First-principles data

Within r2SCAN+U, V3Y4SiO16 (C222) is found to have a formation enthalpy of -3.19 eV atom⁻¹.